First-principles data

YGa2 (C2/m) was studied in r2SCAN, where its average distance from Ga to its 3 nearest neighbors equals 2.532 angstrom.